Lu₄Ba₃O₉ (#155) was studied in r2SCAN meta-GGA, where its formation energy equals -3.48 eV/atom. Within r2SCAN meta-GGA, SnFe₃ (#221) is found to have a formation energy of 0.09 eV/atom. TiMn20Si7 (R-3) was studied in r2SCAN meta-GGA, where its formation energy equals -0.25 eV/atom. half-Heusler HfNiSn (F-43m) was studied in r2SCAN meta-GGA, where its formation energy equals -0.68 eV/atom. Within r²SCAN+U+rVV10, V2OF9 (P-1) is found to have a formation energy of -2.59 eV/atom. AgPbZrNbO6 (R3) was studied in r2SCAN meta-GGA, where its formation energy equals -2.40 eV/atom. α-CdCs₂I₄ was studied in r²SCAN+rVV10, where its formation energy equals -1.35 eV/atom. Ga₂ZnFe (#136) was studied in r2SCAN meta-GGA, where its formation energy equals -0.04 eV/atom. Within r²SCAN+rVV10, GaTlO₂ (#46) is found to have a formation energy of -1.61 eV/atom. GaMg₆Si₂ (#164) was studied in r2SCAN meta-GGA, where its formation energy equals -0.16 eV/atom. TaMgN₂ (#194) was studied in r2SCAN meta-GGA, where its formation energy equals -1.30 eV/atom. Within r2SCAN meta-GGA, ZnRu₄Si₃ (#115) is found to have a formation energy of -0.55 eV/atom. Within r2SCAN meta-GGA, TiUPa (#164) is found to have a formation energy of -0.03 eV/atom. ReHf₂B₂ (#127) was studied in DFT (PBEsol), where its formation energy equals -0.79 eV/atom. GaGe₂Si₄As (#12) was studied in r2SCAN meta-GGA, where its formation energy equals -0.02 eV/atom. WTi₃Mg₂N₆ (#160) was studied in r2SCAN meta-GGA, where its formation energy equals -1.51 eV/atom.